{"formula": "CaSr2BN3", "sg": "P4/mmm", "case": "(110) face, film 7.8 angstroms in thickness", "xc": "r2SCAN+SOC", "electron affinity (EA) [eV]": 1.44}
{"formula": "IrTi3O", "sg": "Cmcm", "xc": "DFT (PBEsol)", "Debye temperature from elastic wave velocities [K]": 464.6}
{"formula": "InAl2B2As5", "sg": "P1", "case": "neutral B vacancy (site 2 of 2), 30-atom cell, from the pure elements", "xc": "PET-MAD-S 1.6 (machine-learned potential)", "energy of formation [eV]": 0.65}
{"formula": "ordered W0.5Mo0.5S0.5Te1.5", "sg": "Pm", "case": "I_Te (site 3 of 6), 1 of 12 replaced", "xc": "r2SCAN+D3(BJ)", "N(E) within ~0.4 eV of EF [states/eV per atom]": 0.305}
{"formula": "Fe2GdB2", "sg": "I4/mmm", "case": "(101) face, film 13.4 angstroms in thickness", "xc": "rev-vdW-DF2+U+SOC", "N(E) within ~0.2 eV of EF [states/eV per atom]": 0.653, "largest local magnetic moment (spin contribution) [μB]": 6.841, "maximum absolute local orbital moment [μB]": 0.041}
{"formula": "Ru2SrGeAs", "sg": "I4mm", "case": "neutral Vac_As, 25-atom supercell", "xc": "rev-vdW-DF2", "N(E) within ~0.4 eV of EF [states/eV per atom]": 0.561}
{"formula": "ReOF2", "case": "Mn_Re in a sheet, 1 of 8 replaced", "xc": "DFT (r2SCAN)", "net μ_spin per cell [μB]": 0.000, "largest local magnetic moment (spin contribution) [μB]": 2.751}
{"formula": "ordered Sc2Mg0.25Zn0.75Ga", "sg": "Pm-3m", "xc": "r2SCAN-L", "N(E) within ~0.4 eV of EF [states/eV per atom]": 0.644}
{"formula": "AgInS2", "sg": "Pna21", "case": "(100) surface, 3.5 Å film", "xc": "vdW-DF2", "remark": "doubtful: it includes the strain energy of another functional's geometry", "E_surf [J/m²]": 0.31}
{"formula": "Cd3PbSe4", "sg": "Pm", "case": "As_Se (site 1 of 4), 6.25% As doping", "xc": "N12", "remark": "doubtful: the moment doesn't fit the electron count, so bands are partly filled on this k-mesh", "net μ_spin per cell [μB]": 0.558, "largest local magnetic moment (spin contribution) [μB]": 0.059}
{"formula": "GaCo2Ge2", "sg": "P-3m1", "xc": "PBEsol+DMFT", "max. long-lived d moment (PM state) [μB]": 0.071, "largest instantaneous d-shell moment m_inst [μB]": 1.345, "quasiparticle mass enhancement": 1.272}
{"formula": "MnSnSe4", "sg": "P-1", "xc": "hybrid DFT (HSE06)", "magnetization M [μ_B/atom]": 0.50}
{"formula": "MgBa2B2S6", "sg": "C2/m", "xc": "HISS+SOC", "calculated smallest direct gap [eV]": 3.272}
{"formula": "Zn5Cu4Ag", "sg": "P4/mmm", "case": "(101) face, film 11.2 angstroms in thickness", "xc": "r2SCAN+SOC", "remark": "doubtful: it includes the strain energy of another functional's geometry", "E_surf [J/m²]": 1.44}
{"formula": "LuLaO2", "sg": "R-3m", "case": "(11-20) surface, 10.1 Å film", "xc": "DFT (r2SCAN)", "N(E) within ~0.2 eV of EF [states/eV per atom]": 0.416}
{"formula": "Ga4NP2Sb", "sg": "P3m1", "xc": "hybrid DFT (HSE06)", "calculated bandgap [eV]": 0.00}
{"formula": "Zr2Ge", "sg": "I4/mmm", "case": "(100) face, film 7.8 angstroms in thickness", "xc": "hybrid DFT (HSE06)", "WF [eV]": 3.51}
{"formula": "ZnPt2ScSr", "sg": "I-4m2", "case": "neutral O_i, 25-atom supercell", "xc": "DFT (PBEsol)", "N(E) within ~0.4 eV of EF [states/eV per atom]": 0.474}
{"formula": "Mg2Ni3As", "sg": "R-3m", "case": "Mn substituting for Ni, 1 in 12", "xc": "AM05", "remark": "doubtful: it includes the strain energy of another functional's geometry", "substitution energy [eV]": 0.84}
{"formula": "Zn2CdS2Se", "sg": "R3m", "case": "(11-20) face, film 5.9 angstroms in thickness", "xc": "r2SCAN+D4", "electron affinity (EA) [eV]": 3.58}
{"formula": "ordered Ba0.75Ca0.25Te", "sg": "P2/c", "case": "neutral Vac_Ba (site 2 of 3), pure-element reservoirs, 32-atom supercell", "xc": "DFT (r2SCAN)", "energy of formation [eV]": 6.53}
{"formula": "Rh2Co3", "sg": "R-3m", "xc": "SevenNet-l3i5 (machine-learned potential)", "V/N [Å³/atom]": 12.2}
{"formula": "HgCd5Se6", "sg": "R3", "xc": "r2SCAN+D3(BJ)", "calculated largest spacing between adjacent energy levels near the Fermi level [eV]": 0.809, "calculated electronic gap between occupied and empty levels [eV]": 0.809}
{"formula": "Ca5Ag4Zn", "sg": "P4/mmm", "case": "(101) surface, 3.6 Å film", "xc": "BEEF-vdW", "remark": "doubtful: it includes the strain energy of another functional's geometry", "E_surf [J/m²]": 0.74}
{"formula": "CrB-type SrGe", "sg": "Cmcm", "xc": "DFT-LDA", "N(E) within ~0.2 eV of EF [states/eV per atom]": 0.399, "Fermi velocity averaged over the Fermi surface [10⁵ m/s]": 4.230}
{"formula": "ordered Al0.5In0.125Ga0.375N", "sg": "Cm", "xc": "DFT (PBEsol)", "remark": "doubtful: it relaxed to a cell whose proportions differ from the given one's by over 8%", "formation energy from the elements [eV per atom]": -0.96}
{"formula": "Pb2CdSTe2", "sg": "P-3m1", "case": "(10-10) surface, 11.3 Å film", "xc": "HISS+SOC", "electron affinity (EA) [eV]": 4.31}
{"formula": "SnTaSe2", "sg": "P-6m2", "case": "(11-20) face, film 10.2 angstroms in thickness", "xc": "r2SCAN-L", "remark": "doubtful: it includes the strain energy of another functional's geometry", "E_surf [J/m²]": 0.77}
{"formula": "ErNaRb2F6", "sg": "Fm-3m", "case": "Lu_Er, 1 of 4 replaced", "xc": "DFT (r2SCAN)", "remark": "doubtful", "calculated largest spacing between adjacent energy levels near the Fermi level [eV]": 1.642}
{"formula": "BiSnAu2", "sg": "P-6m2", "case": "(11-20) face, film 4.5 angstroms in thickness", "xc": "DFT (r2SCAN)", "WF [eV]": 4.12}
{"formula": "Au2Ga2Sn", "sg": "P63/mmc", "case": "Si substituting for Ga, 1 in 12", "xc": "DFT (r2SCAN)", "lattice parameter a [Å]": 4.292, "lattice constant c [Å]": 12.79, "average distance from the impurity site to the 4 nearest atoms [Å]": 2.544, "atomic volume change ΔΩ/Ω0 [%]": 0.132}
{"formula": "AlCuCr", "sg": "P4/nmm", "case": "(101) face, film 8.3 angstroms in thickness", "xc": "hybrid DFT (HSE06)", "N(E) within ~0.2 eV of EF [states/eV per atom]": 0.428}